compound; space group; case; functional; result
CdZnSSe; P3m1; +1% biaxial strain in the (0001) plane; GGA-PBE; lowest optical phonon at the zone centre (negative if imaginary) 47.44 cm⁻¹
monoclinic TaNbCN; Pm; (001)-plane biaxial strain: +2%; PW91; "density of states within about 0.2 eV of the Fermi level 0.580 states/eV per atom; energy relative to the unstrained cell 18.93 meV/atom; mean in-plane stress, positive in tension 12.93 GPa"